DFT results

SnGeS2Se2, sheet | HSE06@PBE | CBM depth below vacuum 5.51 eV